Q: What does r²SCAN with HSE06 band edges give for interstitial H (H_i) in B-type O3Y2 (in the growth that favours it most)?
A: The defect formation energy at the valence band maximum (q = +1) is -1.66 eV and the defect formation energy at the valence band maximum (q = -1) is 5.24 eV.